Simulation summary

## Sn2PbSi5 (tin lead silicide) in Pm
DFT (PBE) results
energy relative to the composition-weighted average of SnSi3 and SnPb3 in their R3m forms: 89.41 meV atom⁻¹